{"compound": "N vacancy in the near-interface region of Si3N4 on polar-face GaN", "system": "6.0 Å into GaN from interface 2, N-polarity (000-1) face of GaN touching Si3N4, 4 bonds to Ga", "method": "DFT-HSE06", "remark": "one site in one model", "shortest distance across the vacancy, Ga-Ga (charge state +3) [Å]": 3.85}